Simulation summary

## (10-10) surface of LaCl3, reaction La(hfac)* + Cl* + Hhfac(g) → La(hfac)2* + HCl(g) at a top La atom (originally bonded to 8 Cl), 1.96 nm² cell
RPBE//r2SCAN+rVV10 results
remark: not checked against measurements
reaction energy of the ligand uptake step: 0.95 eV

## gas-phase electron–TaF5(C2H4) collision process yielding the TaF4(C2H4)⁺ fragment ion, a neutral F atom and 2 free electrons
r2SCAN-D4//ωB97X-D3(BJ) results
remark: not checked against measurements
thermodynamic threshold (T = 0 K): 12.98 eV

## wurtzite AlN (space group P63mc), Hg atom occupying an Al lattice site, net spin 1 μB at charge 0 and 0 μB at charge -1
HSE06 + one-dimensional multiphonon theory results
remark: from an extrapolated curve; other routes probably dominate; near or past the s-wave limit, so it only shows fast capture; such values missed their lab check badly, and real capture can be far faster
hole capture cross-section σp at 300 K via direct multiphonon emission, defect charge q = -1 before capture: 9.5e-15 cm²
hole capture cross-section σp at 150 K via direct multiphonon emission, defect charge q = -1 before capture: 1.1e-14 cm²
hole capture cross-section σp at 450 K via direct multiphonon emission, defect charge q = -1 before capture: 1.1e-14 cm²
direct multiphonon rate coefficient for hole capture at T = 300 K into the defect with initial charge q = -1: 8.8e-08 cm³/s
activation energy of the hole capture cross section near 300 K for charge state -1: 0.00 eV

## gas-phase dissociative electron attachment e⁻ + IrCp → Ir⁻ + Cp
r2SCAN-D4//ωB97X-D3(BJ) results
remark: not checked against measurements
thermodynamic threshold (T = 0 K): 1.45 eV